Calculated properties

| Crystal | Space group | Theory | Result |
|---|---|---|---|
| C5H5NOS | Pna21 | r2SCAN+rVV10 | 2p-projected electron count per N site in the occupied bands 3.6; occupied N 2p band centre relative to the VBM -3.39 eV; 3p-projected electron count per S site in the occupied bands 3.7; occupied S 3p band centre relative to the VBM -3.18 eV |
| C20H14O10Zn | P-1 | r2SCAN+rVV10 | 2p-projected electron count per O site in the occupied bands 4.7; occupied O 2p band centre relative to the VBM -3.76 eV |
| Ca2PtInO6 | P21/c | DFT (r2SCAN) | 2p-projected electron count per O site in the occupied bands 5.0; occupied O 2p band center relative to the Fermi level -2.62 eV |
| TaWSi4 | C2/m | DFT (r2SCAN) | 5d-projected electron count per Ta site in the occupied bands 4.5; occupied Ta 5d band center relative to the Fermi level -2.84 eV; 5d-projected electron count per W site in the occupied bands 5.4; occupied W 5d band center relative to the Fermi level -3.03 eV; 3p-projected electron count per Si site in the occupied bands 2.7; occupied Si 3p band center relative to the Fermi level -4.44 eV |
| V3W3Mo | P-1 | DFT (r2SCAN) | 3d-projected electron count per V site in the occupied bands 3.9; occupied V 3d band center relative to the Fermi level -1.51 eV; 5d-projected electron count per W site in the occupied bands 5.0; occupied W 5d band center relative to the Fermi level -2.51 eV; 4d-projected electron count per Mo site in the occupied bands 5.3; occupied Mo 4d band center relative to the Fermi level -2.36 eV |
| BaBi4O6Br2 | I4/mmm | r2SCAN+rVV10 | 2p-projected electron count per O site in the occupied bands 5.0; occupied O 2p band center relative to the Fermi level -3.04 eV; 4p-projected electron count per Br site in the occupied bands 5.4; occupied Br 4p band center relative to the Fermi level -3.97 eV |
| C19H18N2O | P-1 | r2SCAN+rVV10 | 2p-projected electron count per N site in the occupied bands 3.5; occupied N 2p band centre relative to the VBM -3.73 eV |
| Ca3WN4 | Pnma | DFT (r2SCAN) | 5d-projected electron count per W site in the occupied bands 3.6; occupied W 5d band centre relative to the VBM -3.17 eV; 2p-projected electron count per N site in the occupied bands 4.5; occupied N 2p band centre relative to the VBM -1.78 eV |
| Sc5Ni4Pd | P4/mmm | DFT (r2SCAN) | 3d-projected electron count per Sc site in the occupied bands 1.9; occupied Sc 3d band center relative to the Fermi level -2.25 eV; 3d-projected electron count per Ni site in the occupied bands 8.9; occupied Ni 3d band center relative to the Fermi level -2.12 eV; 4d-projected electron count per Pd site in the occupied bands 9.3; occupied Pd 4d band center relative to the Fermi level -3.72 eV |
| Ag6InF12 | R-3 | DFT (r2SCAN) | 2p-projected electron count per F site in the occupied bands 5.6; occupied F 2p band centre relative to the VBM -4.02 eV |
| LaNi2Zn | R-3m | DFT (r2SCAN) | 5d-projected electron count per La site in the occupied bands 2.5; occupied La 5d band center relative to the Fermi level -2.41 eV; 4f-projected electron count per La site in the occupied bands 0.2; occupied La 4f band center relative to the Fermi level -1.81 eV; 3d-projected electron count per Ni site in the occupied bands 8.9; occupied Ni 3d band center relative to the Fermi level -1.84 eV |
| Ta3Nb2Au | P4/mmm | DFT (r2SCAN) | 5d-projected electron count per Ta site in the occupied bands 3.9; occupied Ta 5d band center relative to the Fermi level -1.94 eV; 4d-projected electron count per Nb site in the occupied bands 4.4; occupied Nb 4d band center relative to the Fermi level -1.86 eV; 5d-projected electron count per Au site in the occupied bands 9.4; occupied Au 5d band center relative to the Fermi level -5.63 eV |